Computed values

Within DFT-r2SCAN, the (211) orthorhombic IrFeMg surface [No. 74] is found to have a work function φ of 4.2 eV.
Within r2SCAN+rVV10, the (101) surface of HfNi3 [Pmmn] (no spin) is found to have a work function φ of 4.4 eV.